DFT results

monoclinic Ga2O3, Li-on-Ga substitution paired with a Be-on-Ga substitution (Li_Ga–Be_Ga), charge 0, spin 1/2, on the Ga site with 4 O at a mean 1.84 Å and the Ga site with 4 O at a mean 1.84 Å, about C1 symmetry, nucleus: Li with 4 O at 1.85 to 2.10 Å, part of the defect, 1.93 Å from the atom with the most spin / PBEsol on HSE06 geometries / isotropic HFCC of ⁷Li: -2.38 MHz / lithium-7 axial hyperfine parameter (A∥ − a_iso)/2: 1.94 MHz / quadrupole coupling constant χ(⁷Li): 0.24 MHz / integrated spin magnetization in the atom's Voronoi volume: -0.002 electrons
bixbyite Y2O3, interstitial H paired with a N-on-O substitution (H_i–N_O), charge +1, spin 1/2, about C1 symmetry, nucleus: N with 1 H at 1.04 Å and 4 Y at 2.40 to 2.60 Å, part of the defect and with the most spin / PBEsol on HSE06 geometries (remark: this charge is never the stable one; the sign means little, as η is near 1) / quadrupolar coupling constant CQ for nitrogen-14: 3.57 MHz
outward diffusion of C at the Mo(100) surface, 1.3 C atoms/nm², from its most stable site up to 2.15 Å deep to that on the surface / BEEF-vdW + harmonic transition-state theory on rescaled rev-vdW-DF2 geometries and vibrations (remark: the same calculation in rev-vdW-DF2 missed its lab check) / log₁₀ rate constant (s⁻¹) at 200 °C: -9.2 / log₁₀ rate constant (s⁻¹) at 300 °C: -5.3 / log₁₀ rate constant (s⁻¹) at 400 °C: -2.5
a Si dangling bond (backed by three C) with As in place of the Si near the interface of nitrided SiO2 on the polar faces of 4H-SiC, 0.7 Å into the 4H-SiC from interface 1, the Si face, (0001), of 4H-SiC against nitrided SiO2 / hybrid DFT (HSE06) (remark: one site in one model) / net spin moment, q = 0: 0.00 μB / nearest-neighbour distance of the As atom (As–C), q = 0: 2.019 angstrom / partial charge of the arsenic atom from intrinsic atomic orbitals, charge state 0: 0.57 e
InAl3P4 [P-43m], Nb-on-Al substitution (Nb_Al), ordered phase of the alloy / r2SCAN with HSE06 band edges (remark: a charge may not be stable) / minimum stable charge q_min: -1 e
HCOOH* → HCOO* + H* on Ru(10-15) with 1.2 nm⁻² of preadsorbed 1,3-cyclohexadiene, 1.69 nm² cell, chd: 1,3-cyclohexadiene / rev-vdW-DF2 (remark: this method missed its lab check on clean surfaces' barriers; any barrier to entering the layer is left out) / transition-state energy relative to the gas-phase reactant: -0.80 eV
rock salt AlN with Zn on 16.7% of the cation sites and Ge on 16.7% of the cation sites, stress-free, one quasi-random Al32Zn8Ge8N48 cell / r2SCAN+rVV10 / cell volume divided by the number of cation sites: 17.28 Å3
hafnon (HfSiO4), Hf vacancy paired with a Ti-on-Hf substitution (V_Hf–Ti_Hf), charge -1, spin 1/2, about C1 symmetry, nucleus: Si with 4 O at 1.63 Å, 3.41 Å from the atom with the most spin / DD-PBE0 on HSE06 geometries (remark: this charge is never the stable one) / integrated spin magnetization in the atom's Voronoi volume: -0.001 electrons